Computed values

According to hybrid DFT (HSE06), a missing O atom near the interface of SiO2 on a relaxed Si0.25Ge0.75(001) substrate (distance to interface 1 = 1.5 Å, in a-SiO2, Si coordination number 2) (remark: one site in one model; one charge is only metastable; not converged with the cell's size; this method missed its lab check) has a (+2/+1) charge transition level above the VBM of Si0.25Ge0.75 of -0.45 eV, a trap level (+2/+1) below EC of Si0.25Ge0.75 of 1.28 eV, a defect level (+2/+1) above EV of a-SiO2 of 3.90 eV, a (+2/+1) charge transition level below the CBM of amorphous SiO2 of 3.57 eV, a (+2/0) charge transition level above the VBM of Si0.25Ge0.75 of -1.19 eV and a trap level (+2/0) below EC of Si0.25Ge0.75 of 2.02 eV.